Calculations on TiCuB (space group Cmcm, no. 63) ((001) biaxial strain, ε = -1.5%) with r²SCAN yield a density of states within about 0.2 eV of the Fermi level of 0.325 states/eV per atom, an energy relative to the unstrained cell of 6.125 meV/atom and a mean in-plane stress, positive in tension of -6.151 GPa.
With BLYP, we obtain for LaCu3B (space group Pm-3m, no. 221) (fixed LaRh3B cell) a density of states within about 0.2 eV of the Fermi level of 0.575 states/eV per atom.